{"formula": "non-crystalline In–Ga–Zn oxide with [In]:[Ga]:[Zn] = 2:3:1", "case": "In atom (bonded to 4 O; to 5 O without the defect; 3.43 Å from the defect) at interstitial H (charge +1; as a hydroxyl; nearest metals Ga at 2.4 Å, In at 2.5 Å, Ga at 2.5 Å, Ga at 2.8 Å and Ga at 3.0 Å)", "xc": "DFT-r2SCAN", "remark": "such values missed their lab check, which had only other elements; a learned potential made the glass; includes a lasting rearrangement of the glass; the sign means little, as η is near 1", "quadrupole coupling constant C_Q of ¹¹⁵In [MHz]": 153, "quadrupolar asymmetry parameter ηQ": 0.93}
{"formula": "clean Cu(111)", "case": "one impact of a neutral 25 eV Ar atom, perpendicular impact on a slab at 0 K, lateral offsets of 1.39 and 1.43 Å from two uppermost Cu atoms, depth positive below the highest host atom and negative above", "xc": "r2SCAN molecular dynamics", "remark": "one trajectory, not a mean", "E_kin,slab(t = 528 fs) [eV]": 3.42}
{"formula": "(Mg, Nb) co-doped CaTiO3 perovskite (1 Mg and 2 Nb on Ti sites per 8 f.u.)", "case": "stress-free P1 cell, most stable ordering found, pseudocubic frame with a ≤ b ≤ c", "xc": "PBEsol on r2SCAN+rVV10 geometries", "remark": "not checked against measurements", "mean Born dynamical charge of magnesium in the a direction [e]": 2.65, "mean Born effective charge Z*bb of Mg [e]": 2.65, "mean Mg Born charge Z* parallel to the c axis [e]": 2.67, "mean Born dynamical charge of niobium in the a direction [e]": 6.76, "mean Born effective charge Z*bb of Nb [e]": 6.82, "mean Nb Born charge Z* parallel to the c axis [e]": 7.89}
{"formula": "gas-phase dissociative ionization e⁻ + YCp2(SiH3) → YCp(SiH3) + Cp⁺ + 2 e⁻", "xc": "r2SCAN-D4//ωB97X-D3(BJ)", "remark": "not checked against measurements", "thermodynamic energy threshold E_thr at 0 K [eV]": 12.71}
{"formula": "diamond cubic Si", "sg": "Fd-3m, #227", "case": "substitutional arsenic atom neighboring a substitutional zinc atom, μ_tot(q = 0) = 1 μB, μ_tot(q = -1) = 0 μB", "xc": "DFT-HSE06", "remark": "such values missed their lab check", "lattice relaxation energy in charge state 0, starting from the relaxed structure of charge state -1 [eV]": 0.10, "S (q = 0, from the q = -1 geometry)": 4.5, "1D effective phonon energy ħΩ, charge 0, 0/-1 CCD [meV]": 23, "lattice relaxation energy in charge state -1, starting from the relaxed structure of charge state 0 [eV]": 0.15, "S (q = -1, from the q = 0 geometry)": 5.5, "1D effective phonon energy ħΩ, charge -1, 0/-1 CCD [meV]": 27}
{"formula": "gaseous Hf(NMe2)3(OH)", "case": "name: tris(dimethylamido)(hydroxo)hafnium", "xc": "binary-encounter-Bethe (BEB) theory on G0W0 levels//ωB97X-D3(BJ)", "remark": "not checked against measurements", "maximum total ionisation cross section by electron impact [Å²]": 33.7, "E(σ_max) for electron-impact ionization [eV]": 74}
{"formula": "bare Ge(100), with buckled dimers (p(2×2))", "case": "surface Ge atom (bonded to 3 Ge, and to N of the adsorbate; 0.3 Å below the adsorbate-free surface's top heavy atom) beside reacted Ta(NMe2)5 (split into C8H24N4Ta (on Ge) and C2H6N (on Ge)), coverage 0.78 per nm²", "xc": "r2SCAN+rVV10", "remark": "other products may be lower", "smallest bonded Ge–Ge distance [angstrom]": 2.47, "upper end of the Ge–Ge bond-length range [angstrom]": 2.58, "Ge(surface)-N(adsorbate) bond distance [angstrom]": 1.89}
{"formula": "TiAl", "sg": "P4/mmm, #123", "case": "free-standing (111) nanofilm (thickness 1.39 nm), four-atom-cell indexing, 6-layer film, 300 K, transport direction [1-10], via atomic-sphere projection", "xc": "DFT-r2SCAN", "remark": "a lower magnetic state may have been missed; magnetic here, unlike the bulk, perhaps spuriously", "fraction of the ballistic conductance carried by layer 1 from the top (Al/Ti) [%]": 13.8, "fraction of the ballistic conductance carried by layer 2 from the top (Al/Ti) [%]": 18.3, "fraction of the ballistic conductance carried by layer 3 from the top (Al/Ti) [%]": 17.9}
{"formula": "bare 4H-SiC(11-20)", "case": "surface C atom (bonded to H and 3 Si; level with the adsorbate-free surface's top heavy atom) beside reacted HF (split into F (on Si) and H (on C)), coverage 0.93 per nm²", "xc": "r2SCAN ΔSCF on r2SCAN+rVV10 geometries", "remark": "other products may be lower", "C 1s binding energy (referenced to the vacuum level of the adsorbate-free surface, calibrated to one measured line) [eV]": 288.59, "C 1s core-level shift with respect to the substrate line [eV]": 0.78, "C 1s CLS in the initial-state approximation, relative to the substrate peak [eV]": 0.36, "final-state contribution to the C 1s core-level shift relative to the substrate peak [eV]": 0.42}
{"formula": "gaseous Co(HCOO)Cl", "xc": "ωB97M-V//ωB97X-D3(BJ)", "GS spin multiplicity": 4}
{"formula": "HfZrO4", "sg": "Pc", "case": "Si on Hf's site next to Si on Hf's site, polar orthorhombic phase, Hf and Zr in alternate (001) planes, charge +1, spin 1/2, about C1 symmetry, nucleus: Si with 4 O at 1.64 to 1.67 Å, part of the defect, 2.88 Å from the atom with the most spin", "xc": "r2SCAN on HSE06 geometries", "remark": "a lower, rearranged state exists; the isotropic part lacks core polarization", "isotropic hyperfine constant a(²⁹Si) [MHz]": 3.12, "silicon-29 dipolar hyperfine coupling constant (A∥ − A_iso)/2 [MHz]": -0.35}
{"formula": "clean monoclinic ZrO2(-111) surface", "case": "Si atom (bonded to 3 H and N, and to O of the surface) of intact adsorbed SiH3(NiPr2), surface coverage 0.75 nm⁻²", "xc": "HSE06 ΔSCF on r2SCAN+rVV10 geometries", "remark": "not checked against measurements", "Si 2p3/2 photoelectron binding-energy shift ΔEb, taking Si bonded to 3 H and N in gaseous SiH3(NiPr2) as zero [eV]": -0.47}
{"formula": "(2×2) phase of fcc-site O on Pt(111) at 1/4 ML coverage", "case": "surface Pt atom (bonded to 9 Pt, and to C of the adsorbate; 1.0 Å below the adsorbate-free surface's top heavy atom) beside the adsorbed product of the step RuCp2 → C10H9Ru* + H* (RuCp2 dissociates at a C-H bond of a ring), surface coverage 0.94 nm⁻²", "xc": "RPBE ΔSCF on r2SCAN+rVV10 geometries", "remark": "its lab check passed, but had no case like this; the program warned about the relaxation's electronic state; the product may have lower forms", "Pt 4f7/2 core-level binding energy relative to EF (calibrated against one experimental peak) [eV]": 71.68, "Pt 4f7/2 core-level shift with respect to the substrate line [eV]": 0.62}
{"formula": "wurtzite AlN", "sg": "P63mc, #186", "case": "substitutional scandium on the aluminum site neighboring interstitial nitrogen, most stable configuration of each charge state", "xc": "DFT-HSE06", "remark": "not checked against measurements", "formation energy relative to the unstrained crystal at -1.5% hydrostatic volume strain, charge +1, Fermi energy at the valence band edge [meV]": 354, "formation energy relative to the unstrained crystal at +1.5% hydrostatic volume strain, charge +1, Fermi energy at the valence band edge [meV]": -344, "ΔE_form (-2% biaxial strain, (001) plane, q = +1, EF at VBM) [meV]": 819, "ΔE_form (+2% biaxial strain, (001) plane, q = +1, EF at VBM) [meV]": -770, "formation enthalpy change of the defect in charge state +1 with uniaxial loading along [100] to -1% strain, preferred orientation, Fermi energy at the valence-band edge [meV]": 65, "formation enthalpy change of the defect in charge state +1 with uniaxial loading along [100] to +1% strain, preferred orientation, Fermi energy at the valence-band edge [meV]": -174}
{"formula": "α-quartz SiO2(10-10) with 7.6 vicinal silanols per nm²", "case": "surface O atom (bonded to Si; accepting an H bond from N, accepting an H bond from O; 0.4 Å below the adsorbate-free surface's top heavy atom) beside reacted HNMe2 (turned into C2H8N (with H from the slab, with no bond to the surface)), coverage 0.76 per nm²", "xc": "r2SCAN on r2SCAN+rVV10 geometries", "remark": "other products may be lower", "Bader charge on O in the ground state [e]": -1.51, "Bader charge on O in the core-hole state, including the charge of the hole [e]": -0.84}
{"formula": "bilayer of H-WSTe (Te-W-S from the bottom) on H-WSTe (S-W-Te from the bottom) in AbA BcB stacking", "case": "stacking sequence read from the bottom up, capital letters denote anions", "xc": "r2SCAN+rVV10", "remark": "not checked against measurements", "VB edge position at Γ relative to E_vac on the upper side [eV]": -5.878, "wavefunction weight on layer 1 from the bottom at the valence band edge Ev [%]": 43, "wavefunction weight on layer 2 from the bottom at the valence band edge Ev [%]": 57, "conduction band edge at a fraction 0.59 of the path from Γ to K with respect to the vacuum level above the slab [eV]": -4.677, "contribution of layer 1 from the bottom to the conduction band minimum [%]": 57, "contribution of layer 2 from the bottom to the conduction band minimum [%]": 43}